Formula & Space group & System & Theory & Remark & Net spin on the atom (in its Voronoi cell) [electrons] \\
\hline
polar orthorhombic hafnium(IV) oxide & Pca2_1, orthorhombic & (V_{O}–Zr_{Hf}) defect complex, charge +1, spin 1/2, on the O site with 3 Hf at a mean 2.10 Å, about C1 symmetry, nucleus: Hf with 6 O at 2.01 to 2.22 Å, 3.92 Å from the atom with the most spin & PBEsol on HSE06 geometries & the electron may be partly the host's own & 0.136 \\